MoCp(CO)2(NO) adsorbed on Mo(110) precovered with 4.6 O per nm², 1.75 nm² cell / optB88-vdW//rev-vdW-DF2 (remark: the same calculation in rev-vdW-DF2 missed its lab check on clean surfaces) / surface binding energy of the adsorbate, Eb (negative if bound) -5.81 eV
amorphous Ga-Zn oxide (Ga:Zn = 5:1), O vacancy with one H 2.3 Å away (charge 0; as H on metal; the missing O was bonded to 3 Ga; the metals nearest to the vacant site are Ga at 1.6 Å, Ga at 1.7 Å, Ga at 1.9 Å, Zn at 3.2 Å and Ga at 3.3 Å) / HSE06 on r2SCAN geometries (remark: not checked against measurements; a learned potential made the glass; this form is never the stable one in HSE06) / square root of the second central moment of the full EPR spectrum due to In, Ga and H hyperfine interactions 72.2 mT / rms EPR linewidth ΔB_rms (whole pattern, In, Ga and H hyperfine structure, top-contributing nucleus left out) 28.1 mT / normalized participation ratio of the spin density (~170-atom cell) 0.041
B at an W site in a-W4N, mean over sites / r2SCAN meta-GGA (remark: not checked against measurements; a learned potential made the glass) / formation energy of the substitutional atom, bulk B and W references 0.72 eV
HCOOH(ads) → COOH(ads) + H(ads) on acetylacetonate-covered Rh(111) (1.9 ligands/nm²), 1.57 nm² cell, acac: acetylacetonate / rev-vdW-DF2 (remark: not checked against measurements) / reaction energy relative to isolated adsorbed species, without coadsorbate interactions -0.79 eV
HF2⁻ attack on a Si(OSiH3)(OH)2-OSiH3 cluster representing SiO2 with Si–O bond rupture in aqueous medium, 6 further explicit waters, etchant at 1 mol/L, associative path / LC-ωPBE-D3(BJ)/SMD//B3LYP-D4 (remark: this method missed its lab check; in ωB97M-V/SMD it lies below a neighboring minimum, so is no barrier from that side) / relative Gibbs energy of TS2 (hydrogen transfer, 25 °C, separated reactants as zero) 39.1 kJ/mol
indium zinc oxide (amorphous, 1 In per 3 Zn), Zn atom (bonded to 4 O at 1.89 to 2.04 Å), defect-free, quenched sample 6 / r2SCAN meta-GGA (remark: such values missed their lab check; a learned potential made the glass) / ⁶⁷Zn NQCC (C_Q) 23.6 MHz / quadrupolar asymmetry 0.45
the aqueous cleavage of the Si-N bond of SiF3-NHSi(CH3)3 (a cluster model of SiCN) by acid hydrolysis with H3O⁺, 3 further explicit waters, etchant at 1 mol/L, associative path / ωB97M-V/SMD//B3LYP-D4 (remark: this method missed its lab check; probably too high, as the hydronium must stay beside the bond) / Gibbs energy ΔG of the post-reactive complex relative to the reactants at infinite separation (25 °C) -39.3 kJ/mol
initially clean SrO-ended tetragonal SrTiO3(001) slab in which 2.5 O nm⁻² have each been replaced by 2 Br, 1.21 nm² cell / r2SCAN+rVV10 (remark: a rebuilt layer, which a real surface needn't reach) / mean Bader charge of lifted surface Sr bonded to 4 Br from the added atoms, before modification 1.61 e / mean q_Bader(Sr) after modification, lifted surface Sr bonded to 4 added Br atoms 1.60 e / mean intact Sr–O back-bond length prior to modification for a raised surface Sr atom that binds 4 added Br 2.756 Å / average length of the intact Sr–O back bonds after surface modification (lifted surface Sr bonded to 4 added Br) 2.475 Å
α-Al2O3 (R-3c), substitutional beryllium impurity at the aluminum site, net spin 2 μB at charge +1 and 1 μB at charge 0 / DD-r2SCAN (remark: from an extrapolated curve; such barriers missed their lab check, and real ones can be far lower) / classical hole-capture energy barrier from the crossing of the configuration-coordinate curves, initial charge 0 0.03 eV
hydroxylated monoclinic HfO2(-111), with 2.3 terminal OH and 2.3 bridging OH per nm², Al atom (in C3H7AlO; bonded to O, and to 3 O of the surface) of the adsorbed product of the step O-H* + O-AlMe(OiPr)* → (O)2Al(OiPr)* + CH4 (earlier: AlMe2(OiPr) monomer binds at O-H and loses Me as CH4), coverage 0.76 per nm² / HSE06 ΔSCF on r2SCAN+rVV10 geometries (remark: not checked against measurements; the product may have lower forms) / Al 2p3/2 core-level binding energy shift ΔEB referenced to Al bonded to O and 2 C in the free Al(CH3)2(OiPr) molecule -0.78 eV
Ga2O3 in the amorphous state, O atom (bonded to 3 Ga; 3.17 Å from the defect) at an O vacancy (charge +2; the missing O was bonded to 3 Ga; nearest metals Ga at 2.4 Å, Ga at 2.7 Å, Ga at 2.8 Å, Ga at 3.0 Å and Ga at 3.0 Å) / r2SCAN meta-GGA (remark: not checked against measurements; a learned potential made the glass; without the cell's charged background, about 0.2 eV higher per unit of positive charge; with the core hole its sign may differ) / O 1s binding energy shift in the initial-state approximation, relative to the O mean in the pristine film -0.14 eV / initial-state ΔBE(O 1s) vs. the same atom without the defect 0.12 eV
clean rutile SnO2 (110) surface, ordered monolayer of the carboxylic acid C13H23F3O2 (R-COOH → RCOO* + H*, R = 12,12,12-trifluorododecyl, H* on a surface anion) / BEEF-vdW on rev-vdW-DF2 geometries (remark: not checked against measurements; sensitive to the slab's thickness; a small difference, which magnifies errors) / energy change per molecule added on taking the packing density from 2.33 to 3.11 per nm² (negative if energy is released) -2.3 eV
Al-vacancy defect near the interface of pseudomorphically strained Al0.25Ga0.75N on GaN(0001), 6.1 Å into the Al0.25Ga0.75N from interface 2, the N face, (000-1), of GaN against Al0.25Ga0.75N, at a site bonded to 4 N / HSE06 hybrid DFT (remark: one site in one model; the defect moves or rebonds away from this site; this method missed its lab check) / A_iso(14N) of the atom with the highest spin population, q = +2 66.0 MHz
2×1 reconstruction of the clean Si(001) surface, reaction AsH2C(CH3)3(g) → AsHC(CH3)3* + H* (dissociative adsorption) at neighbouring atoms of two dimers in one row (bare Si and bare Si), 2.36 nm² cell / transition-state theory on rev-vdW-DF2//r2SCAN+rVV10 (remark: r2SCAN+rVV10 missed its lab check on barriers; the path was followed in a higher electronic state) / log k (base 10, s⁻¹) referenced to the adsorbed state, T = 400 °C 10.6 / log k (base 10, s⁻¹) referenced to the adsorbed state, T = 600 °C 11.2
a shorted capacitor of polar (Pca21) ZrO2 (001) between Mo(110) electrodes, 8 cation planes thick, bcc Mo strained to fit the film, abrupt single-domain model, polarization counted from cubic fluorite, with 1/2 O added and 1/2 H added for each outermost cation at its top interface, polarized away from the top interface / PBEsol with a finer k-mesh on r2SCAN+rVV10 geometries (remark: not checked against measurements; includes any change in the interface's reconstruction) / reaction energy for hydroxylating the stoichiometric interface from O2 and H2 at 0 K, uncorrected -4.37 eV per OH added
amorphous In-Ga-Zn oxide (In:Ga:Zn = 1:3:6), O atom (bonded to 4 Zn; 3.48 Å from the defect) at an O vacancy (charge +2; the missing O was bonded to 1 Ga and 3 Zn; nearest metals Zn at 2.0 Å, Zn at 2.5 Å, Zn at 2.8 Å, Zn at 2.8 Å and Ga at 3.0 Å) / r2SCAN meta-GGA (remark: such values missed their lab check; a learned potential made the glass; includes a lasting rearrangement of the glass) / C_Q(¹⁷O) -1.61 MHz / quadrupolar asymmetry 0.48
a single Os adatom on Ag(111) / r2SCAN+rVV10 / shortest interatomic distance to Ag at the top of the lowest hopping barrier 2.61 Å / elevation above the unadsorbed surface's outermost atom at the activated state of the easiest hop 1.92 Å / Bader charge at the transition state of the lowest-barrier hop -0.04 e / magnitude of the adatom's Hirshfeld spin moment at the transition state of the lowest-barrier hop 2.96 Bohr magnetons
an N dangling bond (backed by two Si) with added F near the interface of Si3N4 on Si(001), 1.4 Å into the amorphous Si3N4 from interface 2 / HSE06 hybrid DFT (remark: one site in one model; shallow levels aren't counted; a lower structure may be missing) / stable charge q for EV ≤ EF ≤ EC of Si 0.00 e
rutile GeO2 (P42/mnm), substitutional aluminum impurity at the germanium site neighboring a substitutional aluminum impurity at the germanium site, charge 0, spin 1, about Cs symmetry, nucleus: O with 1 Ge at 1.97 Å and 2 Al at 1.98 to 2.02 Å, with the most spin / HSE06 hybrid DFT / isotropic ¹⁷O HFCC -27.1 MHz / electron–nuclear dipolar coupling constant T for ¹⁷O (A∥ = A_iso + 2T) -63.9 MHz / ¹⁷O quadrupole coupling constant -12.7 MHz / η_EFG 0.26 / Voronoi spin population of the atom 0.842 electrons / integrated s spin density inside the atomic PAW sphere 0.013 electrons
amorphous Ga-Zn oxide (Ga:Zn = 2:1), O atom (bonded to 2 Ga and 1 Zn; 3.14 Å from the defect) at interstitial H (charge -1; as H on metal; nearest metals Ga at 1.6 Å, Zn at 2.1 Å, Zn at 2.8 Å, Ga at 2.9 Å and Zn at 3.5 Å) / HSE06 on r2SCAN geometries (remark: such values missed their lab check; a learned potential made the glass; usually not the lowest form at this charge; includes a lasting rearrangement of the glass) / C_Q(¹⁷O) 5.43 MHz
reaction Ru(EtCp)(dmpd)* → Ru(dmpd)* + (EtCp)* on Ru(10-15) precovered with 5.9 O per nm², 1.69 nm² cell, dmpd: 2,4-dimethylpentadienyl / r2SCAN+rVV10//rev-vdW-DF2 (remark: the same calculation in rev-vdW-DF2 missed its lab check on clean surfaces' barriers; the barrier may be far too high, as the path may not begin at the reactant's lowest pose; the layer rearranges into a higher form than its reference, and a lower one may exist; the search may have missed a lower arrangement of the layer) / transition-state energy referenced to the vapour-phase reactant -0.85 eV
missing N atom near the interface of a SiO2 film on GaN(1-100), 0.5 Å into the GaN from interface 1, at a site bonded to 3 Ga + 1 Si / TASK (remark: one site in one model; the defect moves or rebonds away from this site; includes a wider rearrangement of the stack; the same calculation in HSE06 missed its lab check) / spacing of the (q/q−1) and (q+1/q) charge transition levels, U_eff = ε(q/q−1) − ε(q+1/q), at q = +2 -0.70 eV
ordered Ga0.25Al0.75P (P-43m), substitutional hafnium impurity at the gallium site, an ordered alloy / HSE06 hybrid DFT (remark: this method missed its lab check on levels) / zero-phonon line for hole capture in charge state 0 1.95 eV / relaxation energy E_rel (hole capture, initial charge 0) 0.11 eV / Eem (radiative h⁺ capture, initial charge 0) 1.84 eV / emission FWHM at 300 K for hole capture in charge state 0 0.18 eV
the reaction CH3* → CH2* + H* on Ni-terminated δ-Ni2Si(100) (axes b < a < c) precovered with 7.6 CH3 per nm², 1.05 nm² cell / RPBE//rev-vdW-DF2 (remark: the layer rearranges into a higher form than its reference, and a lower one may exist; the search may have missed a lower arrangement of the layer) / ETS − EIS, with the adsorbed reactant as initial state 0.63 eV / reverse barrier referenced to the products adsorbed separately 0.28 eV / ΔΔE_TS (covered − clean, each vs. gas phase) 1.45 eV
a Si vacancy near the interface of SiO2 on relaxed Si0.5Ge0.5(001), 4.9 Å into the Si0.5Ge0.5 from interface 2, at a site bonded to 2 Ge + 2 Si / HSE06 hybrid DFT (remark: one site in one model; the defect moves or rebonds away from this site; its rebonding leaves an atom further out short of a bond; this method missed its lab check; includes rebonding) / offset ΔQ of the potential energy minima in the configuration coordinate diagram, 0/-2 19.2 amu^½ Å
monoclinic ZrO2 (P21/c), Al on Zr's site next to Sc on Zr's site, charge -1, spin 1/2, about C1 symmetry, nucleus: Zr with 7 O at 2.05 to 2.31 Å, 2.31 Å from the atom with the most spin / HSE06 hybrid DFT (remark: this charge is never the stable one; the isotropic part is numerically unsure by about 3 MHz; the isotropic part lacks core polarization) / ⁹¹Zr Fermi contact term A_iso 9.98 MHz
SiC (F-43m), substitutional Se on the Si site at the (111) intrinsic stacking fault, charge 0, relative to its site in the bulk / PBEsol on rescaled r2SCAN geometries (VASP) (remark: not checked against measurements; the charge may not stay on the guest; a lower structure may be missing) / relative energy of the site with local hexagonal stacking 0.3 Å from the fault midplane on the cation-face side 0.266 eV / E_site (hexagonal stacking, 2.2 Å from the fault midplane toward the anion face) 0.551 eV
a regular Ga-O bond near the interface of amorphous SiO2 on β-Ga2O3(-201), 0.0 Å into the β-Ga2O3 from interface 1, total charge 0, reaction: Ga-O + NH3 → Ga-NH2 + H-O / HSE06 hybrid DFT (remark: one path at one site in one model; an end point may not be fully relaxed; the path dips below its start; not checked against measurements) / ΔE_rxn 0.45 eV
a-Si2N2O (1.7 NH2 nm⁻², 3.4 OH nm⁻², 3.4 NH nm⁻²), etch step (*N)(*O)2Si(OH) + H2O(g) → (*N)(*O)Si(OH)2 + *OH (H2O breaking the Si-O back bond), at the Si that starts bonded to O at 1.62, O at 1.63, O at 1.63 and N at 1.71 Å, whose 1.63 Å bond breaks, 1.18 nm² cell / HSE06-D3(BJ)//r2SCAN+rVV10 (remark: not checked against measurements; one patch of a glass that a learned potential made; one site of one small amorphous model; the surface is metastable, as it has a lower form) / binding energy of the reactant to the surface (negative if bound) -0.95 eV / reaction energy ΔE at the best site identified (product minus isolated reactants) -0.32 eV
Ni(PF3)2(ads) → Ni(PF3)(ads) + PF3(ads) on Ni2Al3(10-11) with Al termination / optB88-vdW//rev-vdW-DF2 (remark: the same calculation in rev-vdW-DF2 missed its lab check) / ETS − EIS, with the adsorbed reactant as initial state 1.08 eV
single-layer NbOI2 sheet with the NbOI2-type lattice, at +4% biaxial strain, relaxed from a polar start / r2SCAN+rVV10 (remark: not checked against measurements) / periodicity along the metal-oxygen chain axis 4.050 Å / lattice constant along the halide-bridged axis 7.812 Å / separation of the two outermost atomic planes 4.49 Å / dimerization, long minus short halogen-bridged metal–metal distance 1.306 Å / in-plane 2D polarization 202 pC/m / mean effective charge of a metal cation over its polar off-centre shift 8.2 e
Cu2Al3 (P-3m1), suspended 0.99 nm diameter [10-10]-oriented nanowire, 38 atoms per repeat, as Al22Cu16 / RPBE on rescaled r2SCAN geometries (remark: not checked against measurements; run without spin, though it may be magnetic) / excess energy with respect to bulk at 0 K with metallic copper as the reference for surplus atoms 0.435 eV per atom / 0 K surface excess energy per nominal area with a metallic Cu reservoir for off-stoichiometric atoms 1.15 J m⁻²